Calculated properties

1. Ba2CaO2I2 (I4/mmm): r²SCAN crystallographic density D_x 5.10 g/cm³, ΔE vs. competing phases 84 meV per atom, atomization energy per atom 4.66 eV/atom
2. CsNi2Te3 (R-3m): r2SCAN+rVV10 crystallographic density D_x 5.92 g/cm³, ΔE vs. competing phases 33 meV per atom, atomization energy per atom 3.49 eV/atom
3. LaPtAs (P63/mmc): r²SCAN crystallographic density D_x 10.04 g/cm³, ΔE vs. competing phases -62 meV per atom, atomization energy per atom 5.63 eV/atom, total DOS at the Fermi energy 0.21 per eV per atom
4. Lu2Mn2B7C (Pmc21): r²SCAN crystallographic density D_x 8.30 g/cm³, ΔE vs. competing phases 38 meV per atom, atomization energy per atom 6.11 eV/atom, total DOS at the Fermi energy 0.20 per eV per atom
5. Hf3SiO8 (I-42m): r²SCAN crystallographic density D_x 9.10 g/cm³, ΔE vs. competing phases 60 meV per atom, atomization energy per atom 7.46 eV/atom
6. Sc14Al5Hf2N12 (Pmma): r²SCAN crystallographic density D_x 4.82 g/cm³, atomization energy per atom 6.05 eV/atom, total DOS at the Fermi energy 0.18 per eV per atom
7. MgIrGa (Pnma): GGA-PBEsol crystallographic density D_x 9.74 g/cm³, total DOS at the Fermi energy 0.39 per eV per atom
8. Zn2TeS (Cm): r²SCAN crystallographic density D_x 5.08 g/cm³, ΔE vs. competing phases 50 meV per atom, atomization energy per atom 2.77 eV/atom